{"compound": "GaInO3", "space_group": "R-3, no. 148", "method": "HSE06@PBE", "computed smallest direct gap [eV]": 3.474, "experiment": "GaInO3 (β-Ga2O3 type, C2/m): band gap 3.3 eV (approximate)"}